DFT results

We ran r²SCAN, quasi-harmonic to first order on orthorhombic ScReB₂ [Pnma, no. 62] and found that its mean linear thermal expansion coefficient at room temperature from r2SCAN is 5.6 ×10⁻⁶ K⁻¹, its r²SCAN mean coefficient of linear thermal expansion (CLTE) between 300 and 1000 K is 6.8 ×10⁻⁶ K⁻¹, its thermodynamic Gruneisen parameter γ_th at room temperature from the r2SCAN meta-GGA is 1.44 and its r2SCAN thermal pressure coefficient at room temperature is 3.83 MPa/K. We ran r²SCAN, quasi-harmonic to first order on orthorhombic Tm₂Ir₅B₄ [Fmmm, no. 69] and found that its mean linear thermal expansion coefficient at room temperature from r2SCAN is 6.9 ×10⁻⁶ K⁻¹, its r²SCAN mean coefficient of linear thermal expansion (CLTE) between 300 and 1000 K is 7.6 ×10⁻⁶ K⁻¹, its thermodynamic Gruneisen parameter γ_th at room temperature from the r2SCAN meta-GGA is 1.85 and its r2SCAN thermal pressure coefficient at room temperature is 4.75 MPa/K. We ran r²SCAN, quasi-harmonic to first order on trigonal Li₂ZrF₆ and found that its mean linear thermal expansion coefficient at room temperature from r2SCAN is 22.7 ×10⁻⁶ K⁻¹, its thermodynamic Gruneisen parameter γ_th at room temperature from the r2SCAN meta-GGA is 1.32 and its r2SCAN thermal pressure coefficient at room temperature is 4.11 MPa/K. We ran r²SCAN+rVV10, quasi-harmonic to first order on cubic YbTe [Fm3̄m, no. 225] and found that its mean linear thermal expansion coefficient at room temperature from r2SCAN is 14.3 ×10⁻⁶ K⁻¹, its r²SCAN mean coefficient of linear thermal expansion (CLTE) between 300 and 1000 K is 14.2 ×10⁻⁶ K⁻¹, its thermodynamic Gruneisen parameter γ_th at room temperature from the r2SCAN meta-GGA is 1.41 and its r2SCAN thermal pressure coefficient at room temperature is 1.93 MPa/K. We ran r²SCAN, quasi-harmonic to first order on dolomite-type BaSn(BO₃)₂ and found that its mean linear thermal expansion coefficient at room temperature from r2SCAN is 3.2 ×10⁻⁶ K⁻¹, its r²SCAN mean coefficient of linear thermal expansion (CLTE) between 300 and 1000 K is 4.3 ×10⁻⁶ K⁻¹ and its thermodynamic Gruneisen parameter γ_th at room temperature from the r2SCAN meta-GGA is 0.45. Experiment gives it a linear thermal expansion coefficient of 5.4 10⁻⁶/K (commercial low-temperature co-fired ceramic). When orthorhombic Cu₂Si₃P₅ [Imm2, no. 44] is calculated with r²SCAN, quasi-harmonic to first order, the mean linear thermal expansion coefficient at room temperature from r2SCAN is 5.3 ×10⁻⁶ K⁻¹, the r²SCAN mean coefficient of linear thermal expansion (CLTE) between 300 and 1000 K is 6.5 ×10⁻⁶ K⁻¹, the thermodynamic Gruneisen parameter γ_th at room temperature from the r2SCAN meta-GGA is 0.83 and the r2SCAN thermal pressure coefficient at room temperature is 1.61 MPa/K. We ran r²SCAN, quasi-harmonic to first order on Na24BeTe7F12 [P-43m] and found that its mean linear thermal expansion coefficient at room temperature from r2SCAN is 33.1 ×10⁻⁶ K⁻¹, its thermodynamic Gruneisen parameter γ_th at room temperature from the r2SCAN meta-GGA is 1.63 and its r2SCAN thermal pressure coefficient at room temperature is 3.29 MPa/K. We ran r²SCAN, quasi-harmonic to first order on monoclinic Ga₃Al₂SiSb₄ [C2, no. 5] and found that its mean linear thermal expansion coefficient at room temperature from r2SCAN is 5.9 ×10⁻⁶ K⁻¹, its r²SCAN mean coefficient of linear thermal expansion (CLTE) between 300 and 1000 K is 6.6 ×10⁻⁶ K⁻¹, its thermodynamic Gruneisen parameter γ_th at room temperature from the r2SCAN meta-GGA is 0.70 and its r2SCAN thermal pressure coefficient at room temperature is 0.99 MPa/K. When cubic Ca₃LuPd₄ [Im3̄m, no. 229] is calculated with r²SCAN, quasi-harmonic to first order, the mean linear thermal expansion coefficient at room temperature from r2SCAN is 18.2 ×10⁻⁶ K⁻¹, the thermodynamic Gruneisen parameter γ_th at room temperature from the r2SCAN meta-GGA is 2.00 and the r2SCAN thermal pressure coefficient at room temperature is 3.85 MPa/K. We ran r²SCAN, quasi-harmonic to first order on rhombohedral ThPaC₂ [R3̄m, no. 166] and found that its mean linear thermal expansion coefficient at room temperature from r2SCAN is 6.2 ×10⁻⁶ K⁻¹, its r²SCAN mean coefficient of linear thermal expansion (CLTE) between 300 and 1000 K is 6.6 ×10⁻⁶ K⁻¹, its thermodynamic Gruneisen parameter γ_th at room temperature from the r2SCAN meta-GGA is 1.36 and its r2SCAN thermal pressure coefficient at room temperature is 2.90 MPa/K. We ran r²SCAN+rVV10, quasi-harmonic to first order on rhombohedral K₄BeSb₂ [R3̄m, no. 166] and found that its mean linear thermal expansion coefficient at room temperature from r2SCAN is 24.1 ×10⁻⁶ K⁻¹ and its thermodynamic Gruneisen parameter γ_th at room temperature from the r2SCAN meta-GGA is 1.07. We ran r²SCAN, quasi-harmonic to first order on trigonal Sc₃Be₈P₈ [P3̄m1, no. 164] and found that its mean linear thermal expansion coefficient at room temperature from r2SCAN is 8.7 ×10⁻⁶ K⁻¹, its r²SCAN mean coefficient of linear thermal expansion (CLTE) between 300 and 1000 K is 10.6 ×10⁻⁶ K⁻¹, its thermodynamic Gruneisen parameter γ_th at room temperature from the r2SCAN meta-GGA is 1.10 and its r2SCAN thermal pressure coefficient at room temperature is 2.45 MPa/K. When orthorhombic Na₂AuAs [Cmcm, no. 63] is calculated with r²SCAN, quasi-harmonic to first order, the mean linear thermal expansion coefficient at room temperature from r2SCAN is 29.5 ×10⁻⁶ K⁻¹ and the thermodynamic Gruneisen parameter γ_th at room temperature from the r2SCAN meta-GGA is 1.61. We ran r²SCAN, quasi-harmonic to first order on triclinic Nd₃Gd(BO₃)₄ [P1, no. 1] and found that its mean linear thermal expansion coefficient at room temperature from r2SCAN is 7.8 ×10⁻⁶ K⁻¹, its r²SCAN mean coefficient of linear thermal expansion (CLTE) between 300 and 1000 K is 8.8 ×10⁻⁶ K⁻¹, its thermodynamic Gruneisen parameter γ_th at room temperature from the r2SCAN meta-GGA is 0.80 and its r2SCAN thermal pressure coefficient at room temperature is 1.80 MPa/K. We ran r²SCAN, quasi-harmonic to first order on hexagonal LiNbTe₂ [P6₃/mmc, no. 194] and found that its mean linear thermal expansion coefficient at room temperature from r2SCAN is 16.2 ×10⁻⁶ K⁻¹, its r²SCAN mean coefficient of linear thermal expansion (CLTE) between 300 and 1000 K is 17.1 ×10⁻⁶ K⁻¹ and its thermodynamic Gruneisen parameter γ_th at room temperature from the r2SCAN meta-GGA is 1.46. When tetragonal Na₂CdSiSe₄ [I4̄2m, no. 121] is calculated with r²SCAN+rVV10, quasi-harmonic to first order, the mean linear thermal expansion coefficient at room temperature from r2SCAN is 27.1 ×10⁻⁶ K⁻¹ and the thermodynamic Gruneisen parameter γ_th at room temperature from the r2SCAN meta-GGA is 1.52. We ran r²SCAN, quasi-harmonic to first order on cubic NiP₃ [Im3̄, no. 204] and found that its mean linear thermal expansion coefficient at room temperature from r2SCAN is 8.2 ×10⁻⁶ K⁻¹, its r²SCAN mean coefficient of linear thermal expansion (CLTE) between 300 and 1000 K is 9.5 ×10⁻⁶ K⁻¹, its thermodynamic Gruneisen parameter γ_th at room temperature from the r2SCAN meta-GGA is 1.26 and its r2SCAN thermal pressure coefficient at room temperature is 3.02 MPa/K. We ran r²SCAN, quasi-harmonic to first order on ErGa3 [Pm-3m] and found that its mean linear thermal expansion coefficient at room temperature from r2SCAN is 18.4 ×10⁻⁶ K⁻¹, its thermodynamic Gruneisen parameter γ_th at room temperature from the r2SCAN meta-GGA is 1.89 and its r2SCAN thermal pressure coefficient at room temperature is 4.13 MPa/K. We ran r²SCAN, quasi-harmonic to first order on ε-Ag₃Sn [Pmmn, no. 59] and found that its mean linear thermal expansion coefficient at room temperature from r2SCAN is 23.9 ×10⁻⁶ K⁻¹, its thermodynamic Gruneisen parameter γ_th at room temperature from the r2SCAN meta-GGA is 2.85 and its r2SCAN thermal pressure coefficient at room temperature is 6.19 MPa/K. In experiments on it, the linear thermal expansion coefficient is 21 10⁻⁶/K (298 to 333 K). We ran r²SCAN, quasi-harmonic to first order on hexagonal TmRu₃B₂ [P6/mmm, no. 191] and found that its mean linear thermal expansion coefficient at room temperature from r2SCAN is 9.3 ×10⁻⁶ K⁻¹, its r²SCAN mean coefficient of linear thermal expansion (CLTE) between 300 and 1000 K is 10.3 ×10⁻⁶ K⁻¹, its thermodynamic Gruneisen parameter γ_th at room temperature from the r2SCAN meta-GGA is 2.37, its r2SCAN thermal pressure coefficient at room temperature is 6.56 MPa/K, its linear thermal expansion coefficient along the a axis at room temperature (r2SCAN) is 10.4 ×10⁻⁶ K⁻¹ and its axial thermal expansivity along b at room temperature from r²SCAN is 10.4 ×10⁻⁶ K⁻¹. We ran r²SCAN, quasi-harmonic to first order on tetragonal MgTcP [P4/nmm, no. 129] and found that its mean linear thermal expansion coefficient at room temperature from r2SCAN is 8.6 ×10⁻⁶ K⁻¹, its r²SCAN mean coefficient of linear thermal expansion (CLTE) between 300 and 1000 K is 9.4 ×10⁻⁶ K⁻¹, its thermodynamic Gruneisen parameter γ_th at room temperature from the r2SCAN meta-GGA is 1.43 and its r2SCAN thermal pressure coefficient at room temperature is 3.31 MPa/K. When NaInS2 [R-3m] is calculated with r²SCAN, quasi-harmonic to first order, the mean linear thermal expansion coefficient at room temperature from r2SCAN is 18.5 ×10⁻⁶ K⁻¹, the thermodynamic Gruneisen parameter γ_th at room temperature from the r2SCAN meta-GGA is 1.53, the linear thermal expansion coefficient along the a axis at room temperature (r2SCAN) is 15.1 ×10⁻⁶ K⁻¹, the axial thermal expansivity along b at room temperature from r²SCAN is 15.1 ×10⁻⁶ K⁻¹ and the thermal expansion coefficient along the c axis at room temperature calculated with r2SCAN is 25.5 ×10⁻⁶ K⁻¹. We ran r²SCAN, quasi-harmonic to first order on ScCoC2 [Amm2] and found that its mean linear thermal expansion coefficient at room temperature from r2SCAN is 7.8 ×10⁻⁶ K⁻¹, its r²SCAN mean coefficient of linear thermal expansion (CLTE) between 300 and 1000 K is 9.3 ×10⁻⁶ K⁻¹, its thermodynamic Gruneisen parameter γ_th at room temperature from the r2SCAN meta-GGA is 1.38 and its r2SCAN thermal pressure coefficient at room temperature is 3.97 MPa/K. When rhombohedral Cs₄BeP₂ [R3̄m, no. 166] is calculated with r²SCAN+rVV10, quasi-harmonic to first order, the mean linear thermal expansion coefficient at room temperature from r2SCAN is 26.1 ×10⁻⁶ K⁻¹ and the thermodynamic Gruneisen parameter γ_th at room temperature from the r2SCAN meta-GGA is 1.32. When BaTb2CoO5 [Immm] is calculated with r²SCAN, quasi-harmonic to first order, the mean linear thermal expansion coefficient at room temperature from r2SCAN is 10.8 ×10⁻⁶ K⁻¹, the r²SCAN mean coefficient of linear thermal expansion (CLTE) between 300 and 1000 K is 11.9 ×10⁻⁶ K⁻¹, the thermodynamic Gruneisen parameter γ_th at room temperature from the r2SCAN meta-GGA is 1.81 and the r2SCAN thermal pressure coefficient at room temperature is 4.56 MPa/K. When orthorhombic DyPtGa [Pnma, no. 62] is calculated with r²SCAN, quasi-harmonic to first order, the mean linear thermal expansion coefficient at room temperature from r2SCAN is 11.8 ×10⁻⁶ K⁻¹, the r²SCAN mean coefficient of linear thermal expansion (CLTE) between 300 and 1000 K is 12.2 ×10⁻⁶ K⁻¹, the thermodynamic Gruneisen parameter γ_th at room temperature from the r2SCAN meta-GGA is 2.04 and the r2SCAN thermal pressure coefficient at room temperature is 4.30 MPa/K. When tetragonal LiAgTe [P4/nmm, no. 129] is calculated with r²SCAN+rVV10, quasi-harmonic to first order, the mean linear thermal expansion coefficient at room temperature from r2SCAN is 34.8 ×10⁻⁶ K⁻¹, the average Grüneisen parameter at room temperature from dispersion-corrected r2SCAN is 2.09 and the r2SCAN thermal pressure coefficient at room temperature is 3.81 MPa/K.